Computed values

crystal & space group & case & functional & remark & result \\
\hline
reaction [Cr(C$_{3}$H$_{3}$O$_{4}$)(H$_{2}$O)$_{4}$]²⁺ ⇌ [Cr(C$_{3}$H$_{2}$O$_{4}$)(H$_{2}$O)$_{4}$]⁺ + H⁺ in aqueous solution & - & ligand, in any protonation state: malonate & ωB97M-V/C-PCM//B3LYP-D4 with no outer waters and a literature proton hydration energy & the same calculation in ωB97M-V/SMD missed its lab check & pKa (25 °C) -10.4 \\
wurtzite ZnO:Li (4.17% of cation sites) with compensating O vacancies (2.08% of O sites) & - & stress-free, one Zn$_{46}$Li$_{2}$O$_{47}$ SQS, homogeneous ferroelectric reversal along the path through the layered-hexagonal nonpolar reference & LDA & the same calculation in r2SCAN+rVV10 missed its lab check; real films switch at far lower fields & theoretical intrinsic coercivity from the steepest slope of the polarization-reversal path, forward 18.8 MV/cm; E$_{c}$ (intrinsic, max. path slope, backward) 18.2 MV/cm \\
α-cristobalite SiO$_{2}$(101) with a single-silanol surface concentration of 4.9 × 10¹⁴ cm⁻² & - & reaction O-SiH2(NEt2)* + N2H4 → O-SiH2(NHNH2)* + HNEt2 (co-reactant's ligand exchange; following O-H* + SiH2(NEt2)2 → O-SiH2(NEt2)* + HNEt2; the grafted Si is bonded to one O of the surface), A$_{cell}$ = 1.63 nm² & HSE06-D3(BJ)//r2SCAN+rVV10 & - & calculated electronic gap of the thin slab model with its surface states prior to the reaction step 6.03 eV; slab HOMO energy vs. vacuum before reaction -6.91 eV; pre-reaction slab LUMO (vs. vacuum) -0.88 eV; calculated thin-slab band gap including surface states after the reaction and removal of any gaseous product 6.78 eV; vacuum-referenced highest occupied level of the reacted slab once any volatile product has desorbed -7.77 eV; position of the reacted slab's lowest empty electronic state relative to E$_{vac}$ after release of any product gas -0.99 eV \\
argutite (germanium(IV) oxide) & - & germanium-site vanadium, total spin moment of 0 μB in the +1 charge state and 1 μB in the 0 charge state & DD-r2SCAN & such values missed their lab check & full width at half maximum of the emission band at 0 K for electron capture at charge +1 0.63 eV \\
H transport along the coincidence interface of Cu(111) with α-Al$_{2}$O$_{3}$(0001), Al-terminated & - & 13:4 coincidence cell, rotation angle 13.9°, Al$_{2}$O$_{3}$ strained by -4.2% and -4.2% & r2SCAN & this method missed its lab check; an idealized interface; the cell's two interfaces act on each other across the thin layer & relative energy of substitutional H, referenced to the most stable H state there 0.00 eV; energy of interstitial H above the most favourable H configuration there 0.10 eV \\
acetylacetone (enol) adsorbed on fluorinated monoclinic ZrO2(001), with 7.5 bridging F per nm² & - & undissociated, 0.93 molecules/nm² & r2SCAN+rVV10 & not checked against measurements & adsorption energy (negative if bound) -1.49 eV \\
gas-phase protolysis Co(Me-amd)2 + N2H4 → Co(Me-amd)(NH2NH) + HMe-amd & - & HMe-amd: N,N'-dimethylacetamidine, Me-amd: N,N'-dimethylacetamidinate & r2SCAN-D4//ωB97X-D3(BJ) & the same calculation in ωB97M-V missed its lab check on transition metals' reaction enthalpies; a ground state's spin is unsure & ΔH$_{rxn}$ at 298 K 66.3 kJ mol⁻¹ \\
Ta monomer on bare ZrN(100) & - & - & r2SCAN+rVV10 & the program warned about an electronic state & d$_{TS}$(ad–N), shortest, lowest-barrier hop 2.01 Å; h$_{TS}$ of the easiest hop (zero at the clean surface's outermost atom) 1.67 Å; Bader charge at the saddle point of the lowest-barrier hop 0.35 e; magnitude of the Hirshfeld atomic spin population N↑ − N↓ of the adatom at the easiest hop's saddle point 0.34 Bohr magnetons \\
H transfer to the surface (SiH$_{3}$CH$_{3}$* → SiH$_{2}$CH$_{3}$* + H*) on the Si-terminated TaSi$_{2}$(10$\bar{1}$2) slab with a preadsorbed F layer of 15.7 atoms nm⁻² & - & slab cell with a surface area of 1.53 nm² & harmonic transition-state theory on rev-vdW-DF2 & this method missed its lab check on clean surfaces' barriers; the surface itself rearranges; the layer rearranges into a lower form than its reference; the layer has a lower arrangement that the search missed; counts from the reactant's rearranged layer; the search may have missed a lower arrangement of the layer; may include a further rebuilding of the surface & log10(k$_{1}$/s⁻¹), forward step, T = 200 °C 7.4; log10(k$_{1}$/s⁻¹), forward step, T = 300 °C 8.3; log10(k$_{1}$/s⁻¹), forward step, T = 400 °C 8.9 \\
C vacancy near the interface of an Al$_{2}$O$_{3}$ layer on 4H-SiC(0001) & - & depth 5.9 Å in 4H-SiC from interface 2, C-face (000$\bar{1}$) 4H-SiC/Al$_{2}$O$_{3}$, 4-fold Si-coordinated site & HSE06 & one site in one model & total spin moment in charge state 0 0.00 Bohr magnetons; shortest Si···Si separation across the vacancy, charge state 0 2.65 Å \\
Ge (Fd-3m) with O on 1.56% of the Ge sites (6.8×10²⁰ cm⁻³) & - & periodic array of neutral dopants, at the undoped r2SCAN lattice, site symmetry mm2, no spin-orbit coupling, conduction band edge taken at L & TASK on r2SCAN geometries & not checked against measurements; another form is close in energy, and other methods may prefer it; its carriers are neither clearly free nor bound; the valence band edge is ill-defined & shift on doping of the fourth-lowest level into which the valence band edge splits 0.479 eV; spectral weight of the fourth-lowest level into which the valence band edge splits 18 % \\
hexagonal La2O3 & P-3m1 & N on O's site next to Si on La's site, charge +3, at a 4-fold site of O, C1 symmetry, atom: the defect's N, with 1 O, 1 Si and 2 La as neighbours & r2SCAN & - & Einstein frequency along the stiffest axis (all other atoms fixed) 826 cm^-1; single-atom vibrational frequency along the axis of intermediate stiffness with all other atoms frozen 595 cm^-1; Einstein wavenumber along the softest principal axis (all other atoms fixed) 260 cm^-1 \\